Computed values

Task: estimate the PBEsol result for the band of the rock of NH2 bonded to Si (mixed with the motion of the slab's own bonds; the higher in wavenumber of 2 such; one mode per cell) on a-Si2N2O with 1.7 NH2, 3.4 OH and 3.4 NH surface sites per nm² (supercell cross-section 1.2 nm²) (remark: not checked against measurements; one small patch, and a learned potential made the glass).
Answer: infrared intensity (per cell, field normal to the surface) 6.4 km/mol